{"compound": "gas-phase dissociative electron attachment e⁻ + SiH3(iBu) → SiH3 + iBu⁻", "method": "B2GP-PLYP-D3(BJ)//ωB97X-D3(BJ)", "remark": "not checked against measurements", "reaction threshold energy from thermochemistry at 0 K [eV]": 3.56}
{"compound": "sinoite (Si2ON2)", "system": "copper in an interstitial position", "method": "DD-RSH-CAM", "remark": "a lower state may be missing; the carriers may be the host's own; less sure for a partly filled d or f shell; a charge may not be stable; the host's gap may be too wide; this method missed its lab check", "(+3/+2) CTL above the VBM [eV]": 0.49, "(+3/+2) CTL below the CBM [eV]": 7.62, "(+2/+1) CTL above the VBM [eV]": 1.58, "(+2/+1) CTL below the CBM [eV]": 6.53}
{"compound": "a-InGaZnO4", "system": "O atom (bonded to 2 In and 1 Ga; 2.21 Å from the defect) at an O vacancy holding two H (charge 0; as two H on metals; the missing O was bonded to 3 In and 1 Zn; nearest metals In at 1.8 Å, Zn at 2.0 Å, In at 2.2 Å, In at 2.6 Å and Ga at 3.5 Å)", "method": "HSE06 on r2SCAN geometries", "remark": "such values missed their lab check; a learned potential made the glass; includes a lasting rearrangement of the glass", "C_Q(¹⁷O) [MHz]": 6.79}
{"compound": "Si0.5Ge0.5(001)-(2×1) with H background coverage around the reaction site, fully strained to Si (−2.0%)", "system": "reaction Si2H6(g) → SiH3* + SiH3* (dissociative adsorption) at the two atoms of one dimer (bare Ge and bare Ge), periodic surface cell, 2.36 nm²", "method": "RPBE//r2SCAN+rVV10", "remark": "not checked against measurements; one random arrangement of the alloy", "E_ads before reaction (negative = bound) [eV]": 0.33, "E(product) − E(separated reactants) [eV]": -1.18}
{"compound": "Ni adatom on free-standing 1H-TaS2 monolayer with a Ta monovacancy", "method": "RPBE on rev-vdW-DF2 geometries", "remark": "not checked against measurements; leaving the opening costs more", "out-of-plane migration barrier through the layer from the landing site [eV]": 0.17, "E_b for penetration through the sheet, from the most stable site [eV]": 0.38}
{"compound": "amorphous indium gallium zinc oxide with an atomic ratio of In:Ga:Zn = 1:1:2", "system": "Ga atom (bonded to 5 O; to 4 O without the defect; 2.50 Å from the defect) at interstitial H (charge -1; as a hydroxyl; nearest metals Zn at 2.3 Å, Zn at 2.3 Å, Ga at 2.5 Å, Ga at 2.8 Å and In at 3.0 Å)", "method": "r2SCAN meta-GGA", "remark": "such values missed their lab check; a learned potential made the glass; metals trap two of the electrons, and in HSE06 such forms are almost never as stable as charge +1", "⁷¹Ga NMR quadrupolar coupling parameter C_Q [MHz]": -10.1, "EFG tensor asymmetry": 0.74}
{"compound": "rutile TiO2 with 2 Al for Ti and 1 O vacancy in 16 formula units", "system": "lowest arrangement found, (101) film strained 50% of the way to the lattice of RuO2, space group P1, the ideal rutile cell's axes, single domain at 0 K and fixed strain", "method": "r2SCAN+rVV10 with PBEsol's Born charges and ε∞", "remark": "this method missed its lab check; the rutile cell can't hold a distortion that may lower it; a very soft mode makes the permittivity uncertain normal to the film; for one orientation of the dopants; the cell is polar, so this may be a frozen ferroelectric's response; undoped rutile TiO2 comes out much too soft", "smallest principal component of the static permittivity tensor": 60.7, "middle principal value of the diagonalised static permittivity tensor": 108, "largest eigenvalue of the static dielectric tensor": 530}
{"compound": "non-crystalline In-Zn oxide of metal composition In:Zn = 1:2", "system": "O atom (bonded to 2 In and 2 Zn; 2.72 Å from the defect) at an O vacancy holding one H (charge +1; as H on metal; the missing O was bonded to 2 In and 2 Zn; nearest metals Zn at 1.9 Å, In at 2.1 Å, In at 2.3 Å, Zn at 2.9 Å and Zn at 3.5 Å)", "method": "r2SCAN meta-GGA", "remark": "such values missed their lab check; a learned potential made the glass", "C_Q(¹⁷O) [MHz]": -1.96, "EFG tensor asymmetry": 0.85}
{"compound": "amorphous indium gallium zinc oxide with an atomic ratio of In:Ga:Zn = 3:1:2", "system": "O atom (bonded to 2 In and 2 Zn; 2.98 Å from the defect) at interstitial H (charge -1; as H on metal; nearest metals Zn at 1.6 Å, In at 2.1 Å, Zn at 2.6 Å, Zn at 2.7 Å and Zn at 3.1 Å)", "method": "HSE06 on r2SCAN geometries", "remark": "such values missed their lab check; a learned potential made the glass; usually not the lowest form at this charge", "C_Q(¹⁷O) [MHz]": 3.22}
{"compound": "Cu monomer on Mo(110) with a quarter of the first-layer atoms replaced by Co", "method": "r2SCAN+rVV10", "remark": "not checked against measurements; the added element's arrangement is assumed", "hopping diffusion barrier E_hop along the lowest-barrier direction [eV]": 0.454, "activation energy for adatom exchange with a surface atom [eV]": 1.364}
{"compound": "IrCl(CO)2 adsorbed on Al/Ir-terminated IrAl(110)", "method": "rev-vdW-DF2", "d(Ir_ads–Al_surf), shortest [Å]": 2.42, "minimum Ir-Ir bond length between adsorbate and surface [Å]": 2.79, "d(C_ads–Ir_surf), shortest [Å]": 1.99, "d(Cl_ads–Ir_surf), shortest [Å]": 2.48, "longest Ir–C bond in the adsorbed species [Å]": 2.08, "longest C–O bond in the adsorbed species [Å]": 1.18}
{"compound": "isolated slab with 4 metal-atom layers built from bulk P21/c HfO2 in the (010) orientation", "system": "without adsorbed species", "method": "r2SCAN+rVV10", "remark": "not checked against measurements; it may have no barrier to the lower form; only metastable; the k-mesh can miss a band edge", "χ (bulk CBM, two-surface average) [eV]": 3.58}
{"compound": "gaseous LaCl2I", "system": "name: dichloroiodolanthanum", "method": "binary-encounter-Bethe (BEB) theory on Hartree-Fock orbitals with an ωB97M-V threshold", "remark": "not checked against measurements; Hartree-Fock's electronic state may differ from DFT's", "Maxwellian-averaged ionization rate coefficient at an electron temperature of 2 eV [m³/s]": 6e-16, "Maxwellian-averaged ionization rate coefficient at an electron temperature of 3 eV [m³/s]": 4.8e-15, "Maxwellian-averaged ionization rate coefficient at an electron temperature of 5 eV [m³/s]": 2.9e-14, "Maxwellian-averaged ionization rate coefficient at an electron temperature of 10 eV [m³/s]": 1.3e-13}
{"compound": "one phosphorus atom incorporated on the scandium sublattice of Al3Sc at 2.6 Å below the Al/Sc-terminated (111) face", "system": "P does not stay on-site when relaxed", "method": "RPBE on rescaled rev-vdW-DF2 geometries", "remark": "the same calculation in rev-vdW-DF2 missed its lab check on pure metals", "substitution energy E_sub with PH3 gas minus 3/2 H2 as the P reservoir and solid Sc as the Sc reservoir [eV]": 2.18, "energy of segregation from the corresponding site 4.9 Å deep to this site (negative if favorable) [eV]": -0.53}
{"compound": "normal-density amorphous SiO2 generated by bond switching", "system": "reaction Si-O + H2O → Si-OH + H-O of one molecule with one Si-O bond, one site chosen for a low-lying TS, d(Si–O) = 1.63 Å, ∠Si–O–Si = 130°, 4 O on the attacked Si, 2 Si on the leaving O", "method": "PBE0-D3(BJ) on r2SCAN+rVV10 geometries", "remark": "barely checked against measurements; the glass is a bond-switching model; probably about 0.2 eV too low, to judge by coupled cluster on molecules", "TS energy (relative to the isolated molecule and bare glass) [eV]": 0.44, "activation energy E_a from the lowest-energy pre-reaction state at the bond [eV]": 0.66}
{"compound": "thermal ALD recipe for Ru on Ru(0001) (Ru(acac)3 dose, purge, SiH4 dose, purge)", "system": "doses: 10 Pa for 2 s then 100 Pa for 10 s, with 5 s purges, acac: acetylacetonate", "method": "a mean-field microkinetic model on optB88-vdW//rev-vdW-DF2 (worse than guessing on published processes)", "remark": "this model missed its lab check; the model has no sink for the precursor's carbon, so any that stays limits growth; no growth of Ru, with solid SiC favoured; that may be false, as this functional puts deposition too far uphill", "net Ru GPC at 100 °C [atoms/nm²]": 0.00, "net Ru GPC at 200 °C [atoms/nm²]": 0.00, "net Ru GPC at 300 °C [atoms/nm²]": 0.00, "net Ru GPC at 400 °C [atoms/nm²]": 0.00}
{"compound": "one Mg atom on suspended single-layer 1T-PtSe2 with a closest-spaced pair of V_Se, one per face", "system": "at its adsorption site", "method": "r2SCAN+rVV10", "q_Bader(Mg) [e]": 1.62, "local magnetic moment on the Mg atom from Hirshfeld partitioning [μB]": 0.00, "net spin moment [μB]": 0, "shortest Mg-Pt distance [Å]": 2.49, "shortest Mg-Se distance [Å]": 2.54}
{"compound": "the gas-phase reaction ZnMe(OSiH3) → Zn(OSiH3) + Me", "method": "r2SCAN-D4//PBE0-D3(BJ)", "remark": "the same calculation in ωB97M-V missed its lab check", "enthalpy of bond dissociation at 298 K [kJ mol⁻¹]": 301.6}
{"compound": "antipolar orthorhombic (Pbca) ZrO2 with Lu on 18.8% of the cation sites and compensating vacancies on 4.69% of the O sites", "system": "stress-free, one quasi-random Zr26Lu6O61 cell", "method": "DFT (PBEsol)", "remark": "not checked against measurements; the polar phase is strongly distorted; a more distorted form of the stress-free antipolar phase is lower", "energy above the polar orthorhombic phase (Pca2_1) [meV per formula unit]": -2.7}
{"compound": "clean Cu(111) vs. amorphous SiO2 with 4.1 OH/nm²", "system": "initial uptake of HfCl4 after the inhibitor tris(dimethylamino)(methyl)silane (100 Pa; a layer with a one-molecule gap in each cell wherever it stays), precursor pressure of 10 Pa", "method": "transition-state theory on optB88-vdW//r2SCAN+rVV10 (no better than guessing on published processes)", "remark": "r2SCAN+rVV10 missed its lab check on sticking probabilities; first steps on ideal surfaces, not a film's selectivity; one patch of a glass that a learned potential made; the limits are for a further step that takes 1 s or no time; the slab has a lower form; this approach missed its lab check on selectivity; uptake on SiO2 may be too high", "lower bound on log10 of the ratio of uptake rates, Cu(111) to SiO2, at 150 °C": -8.1, "lower bound on log10 of the ratio of uptake rates, Cu(111) to SiO2, at 250 °C": -9.6, "lower bound on log10 of the ratio of uptake rates, Cu(111) to SiO2, at 350 °C": -10.6, "upper end of the range of log10(rate on Cu(111) / rate on SiO2) for uptake at 150 °C": 0.0, "upper end of the range of log10(rate on Cu(111) / rate on SiO2) for uptake at 250 °C": 0.0, "upper end of the range of log10(rate on Cu(111) / rate on SiO2) for uptake at 350 °C": 0.0}
{"compound": "substrate-free HfO2 film 6 cation layers thick, cut parallel to the (101) plane of the tetragonal P42/nmc crystal", "system": "Sm in the cation layer nearest the surface, 2 Sm-for-Hf substitution and 1 missing O per 45 Å² cell, nothing adsorbed, axes of the 3.6 × 3.6 × 5.2 Å cell", "method": "PBEsol on r2SCAN+rVV10 geometries", "remark": "not checked against measurements; the doped film is only metastable", "solution energy (taking up bixbyite Sm2O3 and giving off monoclinic HfO2) [eV per Sm]": -0.983, "change in vacuum-level offset upon doping (face nearer the dopants minus far face) [eV]": -0.24}
{"compound": "C2H4* + O* -> CH2CH* + OH* on W (110)", "method": "rev-vdW-DF2", "remark": "not checked against measurements", "reaction energy for separately adsorbed reactants and products [eV]": 0.64}
{"compound": "non-crystalline In-Zn oxide of metal composition In:Zn = 1:3", "system": "Zn atom (bonded to 4 O; 3.51 Å from the defect) at interstitial H (charge -1; as H on metal; nearest metals Zn at 1.7 Å, Zn at 1.7 Å, In at 2.6 Å, Zn at 2.8 Å and Zn at 3.0 Å)", "method": "r2SCAN meta-GGA", "remark": "such values missed their lab check; a learned potential made the glass; usually not the lowest form at this charge; includes a lasting rearrangement of the glass", "⁶⁷Zn quadrupole coupling C_Q (eQV_zz/h) [MHz]": 12.5, "EFG tensor asymmetry": 0.34}
{"compound": "the gas-phase reaction LaCp2Cl → LaCp2 + Cl", "method": "a collision-limit estimate on r2SCAN-D4//PBE0-D3(BJ)", "remark": "not checked against measurements", "maximum possible log10 k∞ at 200 °C, k∞ in s⁻¹": -42.0, "maximum possible log10 k∞ at 300 °C, k∞ in s⁻¹": -32.0, "maximum possible log10 k∞ at 400 °C, k∞ in s⁻¹": -24.9}
{"compound": "β-Si3N4(0001) surface with 6.0 NH2 and 6.0 NH groups per nm²", "system": "etch step (*N)2(*NH)SiF + ClF3(g) → (*N)2SiF2 + *NH(ClF2) (ClF3 breaking the Si-N back bond (to *NH)), 1.50 nm^2 surface supercell", "method": "ωB97M-V//r2SCAN+rVV10", "remark": "not checked against measurements; other bonds change too", "ΔE (separated reactants → product, best site) [eV]": 1.41}
{"compound": "reaction AlH3(N(CH3)3)* → AlH2(N(CH3)3)* + H* on Al/Ni-terminated NiAl(110) precovered with 22.4 Ni per nm²", "system": "cell cross-section 0.94 nm^2", "method": "r2SCAN+rVV10//rev-vdW-DF2", "remark": "the same calculation in rev-vdW-DF2 missed its lab check on clean surfaces' barriers; a bond is so stretched that an adsorbate may be little more than its pieces; may include the slab's own magnetism; an adsorbed state may be short-lived; it may split as it lands", "energy barrier for the surface reaction from the adsorbed initial state [eV]": 0.03}
{"compound": "gaseous Hf(NEtMe)4", "system": "name: tetrakis(ethylmethylamido)hafnium (TEMAH)", "method": "binary-encounter-Bethe (BEB) theory on Hartree-Fock orbitals with an ωB97M-V threshold", "remark": "not checked against measurements; Hartree-Fock's electronic state may differ from DFT's", "total electron ionization cross section at 8 eV [Å²]": 0.266, "total electron ionization cross section at 10 eV [Å²]": 1.37, "total electron ionization cross section at 12 eV [Å²]": 2.79, "total electron ionization cross section at 15 eV [Å²]": 6.45, "total electron ionization cross section at 20 eV [Å²]": 16.0, "total electron ionization cross section at 30 eV [Å²]": 30.6}
{"compound": "gaseous SiCl3(OiPr)", "system": "name: trichloro(isopropoxy)silane", "method": "binary-encounter-Bethe (BEB) theory on Hartree-Fock orbitals with an ωB97M-V threshold", "remark": "not checked against measurements", "total electron ionization cross section at 100 eV [Å²]": 19.7, "total electron ionization cross section at 200 eV [Å²]": 15.7, "total electron ionization cross section at 500 eV [Å²]": 9.19, "total electron ionization cross section at 1000 eV [Å²]": 5.56}
{"compound": "TiN (100), bare", "system": "bis(cyclopentadienyl)dihydridomolybdenum adsorbed on a full inhibitor layer of aniline (bound by aniline → C6H6N* + ½ H2; 4.5 per nm²), simulation cell cross-section 1.78 nm²", "method": "transition-state theory on rev-vdW-DF2//r2SCAN+rVV10", "remark": "not checked against measurements; its electronic state is in doubt; with estimated vibrations", "log10 of the molecular desorption rate constant in s⁻¹ at 150 °C": 12.8}
{"compound": "non-crystalline TiO2 with 4.1 surface OH groups per square nanometer", "system": "tricarbonyl(trimethylenemethane)ruthenium adsorbed on a full inhibitor layer of acetic acid (bound by AcOH + OH* → C2H3O2* + H2O; 4.1 per nm²), less one molecule per cell,, simulation cell cross-section 1.46 nm²", "method": "transition-state theory on r2SCAN+rVV10", "remark": "not checked against measurements; one patch of a glass that a learned potential made; with estimated vibrations", "Arrhenius activation energy for molecular desorption (250 °C) [eV]": 0.68, "log10 of the pre-exponential factor for molecular desorption in s⁻¹ at 250 °C": 17.6, "log10 of the molecular desorption rate constant in s⁻¹ at 150 °C": 9.4, "log10 of the molecular desorption rate constant in s⁻¹ at 250 °C": 11.0, "log10 of the molecular desorption rate constant in s⁻¹ at 350 °C": 12.0}
{"compound": "rhombohedral LaAlO3", "space_group": "R-3c", "system": "C on Al's site", "method": "r2SCAN meta-GGA", "Bader charge of the C atom in charge state +1 [e]": 2.34, "Bader charge of the C atom in charge state 0 [e]": 1.65, "Bader charge of the C atom in charge state -1 [e]": 1.17}
{"compound": "[MoF6(H2O)] species in an aqueous medium", "system": "capped trigonal prismatic, singlet", "method": "B3LYP-D4/C-PCM with 12 explicit outer waters", "av. Mo–F bond distance [Å]": 1.874, "mean molybdenum–oxygen distance for inner-sphere water ligands [Å]": 2.122, "number of hydrogen bonds donated to outer-sphere water molecules": 2, "H-bond count with outer waters (solute as acceptor)": 1}